Calculated properties

[r2SCAN+U] CoF4 (space group P21/c, no. 14): maximum spin polarization of the current over all directions = 0.0 %, largest altermagnetic splitting between spin-up and spin-down bands = 0.00 eV, mean altermagnetic spin-splitting energy ⟨ΔE⟩ = 0.000 eV, energy of the lowest non-altermagnetic order relative to the lowest altermagnetic order = -12.0 meV per magnetic atom
[r2SCAN] MnLi2TeSe (space group R3m, no. 160): maximum spin polarization of the current over all directions = 0.0 %, largest altermagnetic splitting between spin-up and spin-down bands = 0.00 eV, mean altermagnetic spin-splitting energy ⟨ΔE⟩ = 0.000 eV